DFT results

Formula; Space group; Method; Calculated band gap E_g [eV]
Mg₅RhPd₅Pb; P4/nmm; DFT (r2SCAN); 0.0
Cs2Pd3Se4; Fmmm; hybrid DFT (HSE06); 1.8
CsNiCu₅AlGe₂; P3m1; DFT (r2SCAN); 0.0
RhBO3; P21/m; hybrid DFT (HSE06); 2.3